When the (11-20) surface plane of Mg3Ga (#187) (4.8 Å thick) is calculated with MACE-MPA-0 (machine-learned potential), the surface energy γ is 0.71 J/m2.

When the (100) surface plane of ordered PbS0.8Te0.2 (#71) (8.5 Å thick) is calculated with PBEsol, the electron affinity is 3.64 eV.

We ran PBEsol on an Au_Cu center in La2Cu2Ga (#12) (sublattice concentration 1/14) and found that its substitution energy E_sub is -0.96 eV.

When the (10-10) surface plane of CaPtGe (#189) (6.1 Å thick) is calculated with PBEsol, the density of states N(E) averaged over approximately E_F ± 0.2 eV is 0.459 states/eV per atom.